Simulation summary

When Ba3Pb3Sr2Ta4O18 (space group P-6) is calculated with PBEsol, the hole mass (harmonic mean over directions) is 4.958 m_e, the shear modulus (Hill average) is 24.24 GPa, the Young's modulus (Hill average) is 66.72 GPa, the highest zone-centre vibration of the computed cell is 803.2 cm⁻¹, the energy of mixing from Ba3SrTa2O9 and Pb3SrTa2O9 in the P63/m structure is 3.641 meV/atom and the Poisson's ratio (Hill average) is 0.376. We ran r2SCAN on NaLuPoTe (space group P3m1) (3/3 superlattice) and found that its hole mass (harmonic mean over directions) is 0.270 m_e. We ran r2SCAN on PbZn3Se2Te2 (space group Amm2) and found that its hole mass (harmonic mean over directions) is 0.593 m_e. We ran mBJ on CsKPdC2 (space group P3m1) (remark: doubtful) and found that its hole mass (harmonic mean over directions) is 0.759 m_e. We ran TPSS on BaCaH2N2 (space group I4_1md) (remark: doubtful) and found that its hole mass (harmonic mean over directions) is 0.894 m_e. When Li2GeO3 (lithium metagermanate) (space group P2_12_12_1) is calculated with PBEsol (remark: doubtful), the hole mass (harmonic mean over directions) is 5.543 m_e. When Na2HgSnS4 (space group I-4) is calculated with r2SCAN, the hole mass (harmonic mean over directions) is 0.750 m_e, the shear modulus (Hill average) is 8.21 GPa, the Young's modulus (Hill average) is 22.62 GPa, the elastic constant C11 is 51.03 GPa, the elastic constant C12 is 28.42 GPa and the elastic constant C13 is 29.88 GPa. When BaSrMg3O5 (space group Imm2) is calculated with TASK, the hole mass (harmonic mean over directions) is 1.002 m_e. We ran WC on Sr2AlO3H (space group I4mm) and found that its hole mass (harmonic mean over directions) is 1.212 m_e. When Mg2Ta2O7 (space group C2/m) is calculated with SCAN+rVV10, the hole mass (harmonic mean over directions) is 1.523 m_e. When Cs3KAg2P2 (space group Pm) is calculated with r²SCAN+D3(BJ)-ATM, the hole mass (harmonic mean over directions) is 1.702 m_e. When CaBO3 (space group P1) is calculated with PBEsol (remark: doubtful), the hole mass (harmonic mean over directions) is 2.769 m_e. We ran PBEsol on CsRbThSrS4 (space group P2/m) (remark: doubtful) and found that its hole mass (harmonic mean over directions) is 0.815 m_e. We ran mTASK on MgZnAsI (space group R-3m) and found that its hole mass (harmonic mean over directions) is 0.322 m_e. We ran PBEsol on Ga4AlP5 (space group R3m) and found that its hole mass (harmonic mean over directions) is 0.230 m_e, its shear modulus (Hill average) is 51.42 GPa, its Young's modulus (Hill average) is 128.5 GPa, its elastic constant C11 is 163.1 GPa and its elastic constant C12 is 51.53 GPa. We ran r2SCAN on Al5AsSb4 (space group R3m) and found that its hole mass (harmonic mean over directions) is 0.219 m_e. When CsZnInBr6 (space group P312) is calculated with PBEsol, the hole mass (harmonic mean over directions) is 1.548 m_e, the shear modulus (Hill average) is 6.00 GPa, the Young's modulus (Hill average) is 15.91 GPa, the elastic constant C11 is 29.63 GPa, the elastic constant C12 is 13.34 GPa and the elastic constant C13 is 9.97 GPa. When CsLuTe2 (space group R-3m) is calculated with WC, the hole mass (harmonic mean over directions) is 0.300 m_e. When Ca6SnSe2S6 (space group Fm-3m) is calculated with rev-vdW-DF2, the hole mass (harmonic mean over directions) is 0.469 m_e, the shear modulus (Hill average) is 33.08 GPa, the Young's modulus (Hill average) is 81.02 GPa, the elastic constant C11 is 107.7 GPa and the elastic constant C12 is 19.72 GPa. We ran r2SCAN on HgCN2 (mercury(II) cyanamide) (space group I-42d) and found that its hole mass (harmonic mean over directions) is 1.165 m_e. We ran TASK on BeZn5Se6 (space group P3m1) and found that its hole mass (harmonic mean over directions) is 0.443 m_e. We ran rVV10 on TlSrFCl2 (space group P21/m) (remark: doubtful) and found that its hole mass (harmonic mean over directions) is 2.159 m_e. We ran LDA on CdGe2Br6 (space group C2/m) and found that its hole mass (harmonic mean over directions) is 1.300 m_e. When BaSbO3 (space group R-3) is calculated with LDA (remark: doubtful), the hole mass (harmonic mean over directions) is 0.628 m_e. We ran BLYP on K2AcSbS4 (space group P2/m) (remark: doubtful) and found that its hole mass (harmonic mean over directions) is 1.246 m_e. We ran PBEsol on Cs2Ca2AsSb (space group P4mm) (remark: doubtful: two programs disagree under PBEsol) and found that its hole mass (harmonic mean over directions) is 1.539 m_e. We ran r2SCAN on LiScNiSi (space group F-43m) and found that its hole mass (harmonic mean over directions) is 0.394 m_e. We ran HSE06 on CaInFeF6 (space group P312) and found that its hole mass (harmonic mean over directions) is 1.715 m_e and its largest spin moment on one atom is 4.264 μB. When Ge4SSeTe2 (space group R-3m) is calculated with r2SCAN (remark: doubtful: the gap is so narrow that the bands may be inverted), the hole mass (harmonic mean over directions) is 0.022 m_e. We ran mBJ on MgTlBiCl6 (space group P312) and found that its hole mass (harmonic mean over directions) is 1.892 m_e. When GdScCu2O2Te2 (space group P4mm) is calculated with PBEsol (remark: doubtful), the hole mass (harmonic mean over directions) is 0.437 m_e. We ran TASK on Ga5AlP4As2 (space group P3m1) and found that its hole mass (harmonic mean over directions) is 0.248 m_e.